Computed values

Fe3Co4Ni3 [P3m1] by HSEsol -> magnetic moment 1.89 μB/atom
TiMn2S6 [#12], pressure: 1 GPa by LDA -> magnetic moment 0.58 μB/atom
MgMn2SSe2 [#44] by LDA (remark: not the ground state) -> magnetic moment 1.67 μB/atom
Fe3Ni [#10], +1% uniaxial deformation along [100] by PBEsol+SOC -> magnetic moment 2.05 μB/atom
monoclinic FeNbO4 [#13], (001) plane strained biaxially by +2%, remaining dimensions unchanged by LDA+U -> magnetic moment 0.83 μB/atom
Ta2W3Co4 [#164] by PBEsol+SOC -> magnetic moment 0.73 μB/atom
ordered CoNiGe0.5Si0.5 [#99], at the lattice parameters of Pt2Ni2GeSi by r²SCAN -> magnetic moment 0.32 μB/atom
CeBiTe [#129], under biaxial strain of -3% in the (100) plane by GGA-PBEsol -> magnetic moment 0.23 μB/atom
Fe3Ir4Si [#139] by HISS -> magnetic moment 0.00 μB/atom
FeCoAl [#156] by TASK -> magnetic moment 1.16 μB/atom
FeSnPb [#46], opposite spins on successive (001) layers by rMS-RPBEl -> magnetic moment 0.00 μB/atom
Li2ReCl6 [#162] by r²SCAN (remark: not the ground state) -> magnetic moment 0.33 μB/atom